[DFT (PBE)] BaSrF₄ [R-3m], neutral F vacancy (4-fold site), 24 atoms/cell: net spin moment of the cell = 1 μB, largest spin moment on one atom = 0.030 μB
[MS2] SiGe₅N₈ [Pm], Bi atom occupying a Ge lattice site (site 5 of 5), 1 of 10 replaced (remark: doubtful: the moment doesn't fit the electron count, so bands are partly filled on this k-mesh): net spin moment of the cell = 0.572 μB, largest spin moment on one atom = 0.113 μB
[HSEsol] GaAl₄P₅ [Cm], neutral interstitial Cu atom, 30 atoms/cell (remark: doubtful): net spin moment of the cell = 0.500 μB, largest spin moment on one atom = 0.036 μB
[DFT (PBE)] Zn2GaAl3O8 [R-3m], neutral Zn-on-Al antisite, 28-atom cell: net spin moment of the cell = 1 μB, largest spin moment on one atom = 0.144 μB
[optB88-vdW] Li₂CoTiO₄ [C2/m], Ni atom occupying a Li lattice site, 25% Ni-doped: net spin moment of the cell = 7 μB, largest spin moment on one atom = 2.289 μB
[DFT (PBE)] zincblende AlP, Se atom occupying a P lattice site, 1 of 16 replaced (remark: doubtful): net spin moment of the cell = 0.107 μB, largest spin moment on one atom = 0.002 μB
[r2SCAN meta-GGA] Bi4S3Te3, As substituting for S (3-fold site) in a sheet, 1 in 6 (remark: doubtful): net spin moment of the cell = 1 μB
[DFT-LDA] MgO [Fm-3m], Au substituting for Mg, 3.7% Au: net spin moment of the cell = 1 μB, largest spin moment on one atom = 0.456 μB
[DFT-LDA] TiWCN [P3m1], Zr atom occupying a Ti lattice site, 25% Zr-doped (remark: doubtful): net spin moment of the cell = 0.000 μB
[r2SCAN+rVV10] LiOH [P4/nmm], Mn atom occupying a Li lattice site, 1 of 16 replaced: net spin moment of the cell = 4 μB, largest spin moment on one atom = 3.983 μB
[PBE+D3(BJ)] Mo2S3Se [Pmm2], Sb substituting for Se, 1 in 4 (remark: doubtful: the moment doesn't fit the electron count, so bands are partly filled on this k-mesh): net spin moment of the cell = 0.809 μB, largest spin moment on one atom = 0.105 μB
[PW91] Sc₃Ga₂N₅ [C2/m], neutral Ga vacancy, 30 atoms/cell (remark: doubtful): net spin moment of the cell = 0.371 μB, largest spin moment on one atom = 0.091 μB
[DFT (PBE)] alpha-cristobalite GeO2 [P41212], F substituting for O, 1 in 16: net spin moment of the cell = 1 μB, largest spin moment on one atom = 0.598 μB
[r2SCAN+rVV10] Na2CO3 [C2/m], Al substituting for C, 1 in 8: net spin moment of the cell = 0.994 μB, largest spin moment on one atom = 0.127 μB
[DFT-LDA] SiO₂ [P1], N atom occupying an O lattice site (site 6 of 8), 1 of 16 replaced: net spin moment of the cell = 1 μB, largest spin moment on one atom = 0.288 μB
[B3LYP] LaCrO3 [Pnma], N substituting for O (site 2 of 2), 8.33% N (remark: not the ground state): net spin moment of the cell = 11 μB, largest spin moment on one atom = 2.742 μB